First-principles data

[r2SCAN] amorphous InGaZnO4 (cooled at 270 K/ps), In atom (bonded to 5 O; 3.18 Å from the defect) at an O vacancy holding two H (charge 0; as two H on metals; the missing O was bonded to 2 In and 1 Ga; nearest metals Ga at 1.8 Å, In at 2.3 Å, Zn at 2.8 Å, In at 2.9 Å and Zn at 3.5 Å) (remark: not checked against measurements; a learned potential made the glass; includes a lasting rearrangement of the glass; with the core hole its sign may differ): In 1s binding energy shift without final-state effects, relative to the In average in the defect-free film = -0.18 eV, initial-state ΔBE(In 1s) vs. the same atom without the defect = -0.08 eV